DFT results

| Crystal | System | Theory | Remark | Result |
|---|---|---|---|---|
| the aqueous cleavage of the Si-O bond of Si(OSiH3)F2-OSiH3 (a cluster model of SiO2) by HF with H3PO4 | 3 further explicit waters, etchant at 1 mol/L, its parts already together, associative path | r2SCAN-D4/SMD//B3LYP-D4 | this method missed its lab check | Gibbs free energy barrier at 25 °C (largest rise from the reactants or any preceding minimum) 47.2 kJ mol⁻¹; common logarithm of the transition-state theory (TST) rate per bond per second with 1 molar pre-associated etchant at 25 °C 4.5 |
| the aqueous cleavage of the Si-Si bond of Si(SiH3)(SnH3)(OH)-SiH3 (a cluster model of SiGeSn) by F⁻ | 3 further explicit waters, etchant at 1 mol/L, associative path | LC-ωPBE-D3(BJ)/SMD//B3LYP-D4 | this method missed its lab check | Gibbs free energy barrier at 25 °C (largest rise from the reactants or any preceding minimum) 90.8 kJ mol⁻¹; log10 of the per-bond transition state theory rate in s⁻¹ at 25 °C in 1 M etchant -3.1 |
| the aqueous cleavage of the Si-N bond of Si(NHSiH3)2(OH)-NHSiH3 (a cluster model of silicon nitride) by H2PO4⁻ | 3 further explicit waters, etchant at 1 mol/L, a second alternative to the lowest path found, associative path | PBE0-D3(BJ)/SMD//B3LYP-D4 | this method missed its lab check; ωB97M-V's Si-N barriers are far below those from measured etch rates | Gibbs free energy barrier at 25 °C (largest rise from the reactants or any preceding minimum) 65.9 kJ mol⁻¹ |
| B–O bond scission by H3PO4(aq) in the BF2-OSi(OH)3 cluster model of borosilicate glass | with 3 extra explicit water molecules and 1 M etchant, via an associative route other than the lowest route identified | ωB97M-V/C-PCM//B3LYP-D4 | this method missed its lab check; rough, as a constrained structure stands in for a saddle | Gibbs free energy barrier at 25 °C (largest rise from the reactants or any preceding minimum) 78.1 kJ mol⁻¹ |
| wet-etch step in which aqueous F⁻ breaks the Al-O bond of the Al2O3 cluster model AlF2(H2O)-OAl(OH)2(H2O) | pathway with the entering group first bound to the metal, at 1 M etchant with 3 more explicit waters | ωB97M-V/C-PCM//B3LYP-D4 | this method missed its lab check; the metal has fewer neighbors than in many solids, so may react far more easily than its film; the metal may hold too few waters; ωB97M-V's barriers on metals are below measured ones; forms with a further bridge, which can be much lower, were left out | Gibbs free energy barrier at 25 °C (largest rise from the reactants or any preceding minimum) 38.6 kJ mol⁻¹; log10 of the per-bond transition state theory rate in s⁻¹ at 25 °C in 1 M etchant 6.0 |
| F⁻ attack on the germanium model cluster GeH2F-GeH3 with Ge–Ge bond rupture in aqueous solution | with 3 extra explicit water molecules and 1 M etchant, via an associative route other than the lowest route identified | ωB97M-V/SMD//B3LYP-D4 | this method missed its lab check; rough, as a constrained structure stands in for a saddle; ωB97M-V's barriers for Ge and SiGe are far above those from measured etch rates | Gibbs free energy barrier at 25 °C (largest rise from the reactants or any preceding minimum) 127.0 kJ mol⁻¹ |
| oxidative attack of aqueous ClO⁻ on the Ge–Si bond of the Ge(SiH3)(OH)2–SiH3 cluster model of SiGe | 3 extra explicit H2O, [etchant] = 1 M, multistep oxidation pathway | ωB97M-V/SMD//B3LYP-D4 | this method missed its lab check; ωB97M-V's barriers for Ge and SiGe are far above those from measured etch rates | Gibbs free energy barrier at 25 °C (largest rise from the reactants or any preceding minimum) 41.7 kJ mol⁻¹; log10 of the per-bond transition state theory rate in s⁻¹ at 25 °C in 1 M etchant 5.5; log k2 (Eyring, per bond, k2 in M⁻¹ s⁻¹, 25 °C, infinite dilution) 5.5 |
| HF-induced splitting of the Si–N bond in a water-solvated silicon nitride cluster (Si(NHSiH3)2(OH)-NHSiH3) | with 3 extra explicit water molecules and 1 M etchant, via an associative route other than the lowest route identified | ωB97M-V/SMD//B3LYP-D4 | this method missed its lab check; ωB97M-V's Si-N barriers are far below those from measured etch rates | Gibbs free energy barrier at 25 °C (largest rise from the reactants or any preceding minimum) 54.1 kJ mol⁻¹ |
| the aqueous cleavage of the In-P bond of In(OH)2(H2O)-PH2 (a cluster model of InP) by HF | no further explicit waters, etchant at 1 mol/L, an alternative to the lowest path found, a path on which the metal first binds the new group | r2SCAN-D4/SMD//B3LYP-D4 | this method missed its lab check; the metal has fewer neighbors than in many solids, so may react far more easily than its film; the metal may hold too few waters; ωB97M-V's barriers on metals are below measured ones | Gibbs free energy barrier at 25 °C (largest rise from the reactants or any preceding minimum) 89.1 kJ mol⁻¹ |
| the aqueous cleavage of the Ga-As bond of Ga(OH)2(H2O)-AsH2 (a cluster model of GaAs) by OH⁻ | 3 further explicit waters, etchant at 1 mol/L, an alternative to the lowest path found, hydrolysis | DLPNO-CCSD(T)/CBS//B3LYP-D4 plus ωB97M-V/SMD solvation | this method missed its lab check; the metal has fewer neighbors than in many solids, so may react far more easily than its film; the metal may hold too few waters; ωB97M-V's barriers on metals are below measured ones | Gibbs free energy barrier at 25 °C (largest rise from the reactants or any preceding minimum) 122.2 kJ mol⁻¹ |
| hydrolytic cleavage of the Si-O bond in aqueous Si(CH3)2F-OSiH3 (a cluster representing a low-k OSG dielectric) | associative route in pure H₂O, 3 explicit waters in addition to the reactants | ωB97M-V/C-PCM//B3LYP-D4 | this method missed its lab check; a lower path may exist | Gibbs free energy barrier at 25 °C (largest rise from the reactants or any preceding minimum) 116.6 kJ mol⁻¹; base-10 logarithm of the per-bond Eyring rate (s⁻¹) in neat water at 25 °C -7.6 |
| aqueous Ge-H bond hydrolysis in Ge(GeH3)3-H (a Ge model cluster) | direct pathway with no adduct intermediate, in pure water, 3 extra water molecules treated explicitly | ωB97M-V/C-PCM//B3LYP-D4 | this method missed its lab check; ωB97M-V's barriers for Ge and SiGe are far above those from measured etch rates | Gibbs free energy barrier at 25 °C (largest rise from the reactants or any preceding minimum) 211.3 kJ mol⁻¹; base-10 logarithm of the per-bond Eyring rate (s⁻¹) in neat water at 25 °C -24.2 |
| H3PO4-induced splitting of Ga(OH)2(H2O)-AsH2 (GaAs model cluster) at its Ga–As bond under aqueous conditions | pathway with the entering group first bound to the metal, at 1 M etchant with 2 more explicit waters | PBE0-D3(BJ)/SMD//B3LYP-D4 | this method missed its lab check; the metal has fewer neighbors than in many solids, so may react far more easily than its film; the metal may hold too few waters; ωB97M-V's barriers on metals are below measured ones | Gibbs free energy barrier at 25 °C (largest rise from the reactants or any preceding minimum) 57.7 kJ mol⁻¹; log10 of the per-bond transition state theory rate in s⁻¹ at 25 °C in 1 M etchant 2.7 |
| cleavage of the Si–Si bond in the Si cluster model SiF3-SiH3 by aqueous HF2⁻ | 1 M etchant, 3 more waters treated explicitly, associative channel | ωB97M-V/C-PCM//B3LYP-D4 | this method missed its lab check | Gibbs free energy barrier at 25 °C (largest rise from the reactants or any preceding minimum) 64.1 kJ mol⁻¹; log10 of the per-bond transition state theory rate in s⁻¹ at 25 °C in 1 M etchant 1.6 |
| aqueous cleavage of the Zn-O bond of Zn(OH)(H2O)2-OSn(OH)3 (a cluster model of an oxide of In, Ga, Zn or Sn, such as IGZO or ITO) by F⁻ | pathway with the entering group first bound to the metal, at 1 M etchant with 3 more explicit waters | ωB97M-V/SMD//B3LYP-D4 | this method missed its lab check; the metal has fewer neighbors than in many solids, so may react far more easily than its film; the metal may hold too few waters; ωB97M-V's barriers on metals are below measured ones; forms with a further bridge, which can be much lower, were left out | Gibbs free energy barrier at 25 °C (largest rise from the reactants or any preceding minimum) 38.5 kJ mol⁻¹; log10 of the per-bond transition state theory rate in s⁻¹ at 25 °C in 1 M etchant 6.1 |
| aqueous oxidation of the Si-Si bond of SiH2-SiH2 in the ring SiH2(SiH2)5 (a cluster model of amorphous silicon) by HO2⁻ | 3 additional explicit water molecules, 1 M etchant, stepwise oxidation, alternative to the lowest pathway found | LC-ωPBE-D3(BJ)/SMD//B3LYP-D4 | this method missed its lab check | Gibbs free energy barrier at 25 °C (largest rise from the reactants or any preceding minimum) 85.1 kJ mol⁻¹ |
| breaking of the Si-Ge bond in a cluster model of SiGe, Si(OH)3-GeH3, on reaction with OH⁻ in the aqueous phase | 1 M etchant, 3 more waters treated explicitly, associative channel | ωB97M-V/C-PCM//B3LYP-D4 | this method missed its lab check; ωB97M-V's barriers for Ge and SiGe are far above those from measured etch rates | Gibbs free energy barrier at 25 °C (largest rise from the reactants or any preceding minimum) 53.8 kJ mol⁻¹; log10 of the per-bond transition state theory rate in s⁻¹ at 25 °C in 1 M etchant 3.4 |
| the aqueous cleavage of the B-O bond of [B(OH)F2-OSiH3]⁻ (a cluster model of borosilicate glass) by HF with H3O⁺ | 3 further explicit waters, etchant at 1 mol/L, its parts already together, dissociative path | PBE0-D3(BJ)/SMD//B3LYP-D4 | this method missed its lab check | Gibbs free energy barrier at 25 °C (largest rise from the reactants or any preceding minimum) 47.6 kJ mol⁻¹; common logarithm of the transition-state theory (TST) rate per bond per second with 1 molar pre-associated etchant at 25 °C 4.5 |
| the aqueous cleavage of the Si-H bond of Si(SiH3)3-H (a cluster model of silicon) by water (helped by HF) | 3 further explicit waters, etchant at 1 mol/L, an alternative to the lowest path found, direct path with no adduct | ωB97M-V/C-PCM//B3LYP-D4 | this method missed its lab check | Gibbs free energy barrier at 25 °C (largest rise from the reactants or any preceding minimum) 157.0 kJ mol⁻¹ |
| H3PO4-aided aqueous reaction of water with the SiO2 model cluster Si(OH)3-OSiH3 that breaks the Si–O bond | 1 M etchant, 3 more waters treated explicitly, associative channel | r2SCAN-D4/SMD//B3LYP-D4 | this method missed its lab check | Gibbs free energy barrier at 25 °C (largest rise from the reactants or any preceding minimum) 73.7 kJ mol⁻¹; log10 of the per-bond transition state theory rate in s⁻¹ at 25 °C in 1 M etchant -0.1 |
| Si–Si oxidation reaction between the HO2⁻ anion and the Si(SiH3)(OH)2–SiH3 molecular cluster model of silicon in water | 3 extra explicit H2O, [etchant] = 1 M, multistep oxidation pathway | PBE0-D3(BJ)/SMD//B3LYP-D4 | this method missed its lab check | Gibbs free energy barrier at 25 °C (largest rise from the reactants or any preceding minimum) 39.5 kJ mol⁻¹; log10 of the per-bond transition state theory rate in s⁻¹ at 25 °C in 1 M etchant 5.9 |
| breaking of the Si–O bond by aqueous HF in a Si(NH2)2(OH)-OSiH3 cluster representing silicon oxynitride | 1 M etchant, 3 more waters treated explicitly, associative channel | PBE0-D3(BJ)/SMD//B3LYP-D4 | this method missed its lab check; probably overstates the barrier, as another protonated group would leave first | Gibbs free energy barrier at 25 °C (largest rise from the reactants or any preceding minimum) 66.8 kJ mol⁻¹; log10 of the per-bond transition state theory rate in s⁻¹ at 25 °C in 1 M etchant 1.1 |
| aqueous Ge–Ge bond scission in the Ge model cluster Ge(GeH3)F2–GeH3 by HF | 3 more waters included explicitly, 1 mol dm⁻³ etchant, proceeds directly with no adduct | ωB97M-V/C-PCM//B3LYP-D4 | this method missed its lab check; ωB97M-V's barriers for Ge and SiGe are far above those from measured etch rates | Gibbs free energy barrier at 25 °C (largest rise from the reactants or any preceding minimum) 167.3 kJ mol⁻¹; log10 of the per-bond transition state theory rate in s⁻¹ at 25 °C in 1 M etchant -16.5 |
| Ga–N bond-breaking reaction of the GaN model cluster Ga(OH)2(H2O)-NHGa(OH)2(H2O) with AcOH in water | pathway with the entering group first bound to the metal, at 1 M etchant with 3 more explicit waters | r2SCAN-D4/SMD//B3LYP-D4 | this method missed its lab check; the metal has fewer neighbors than in many solids, so may react far more easily than its film; the metal may hold too few waters; ωB97M-V's barriers on metals are below measured ones; forms with a further bridge, which can be much lower, were left out | Gibbs free energy barrier at 25 °C (largest rise from the reactants or any preceding minimum) 44.0 kJ mol⁻¹; log10 of the per-bond transition state theory rate in s⁻¹ at 25 °C in 1 M etchant 5.1 |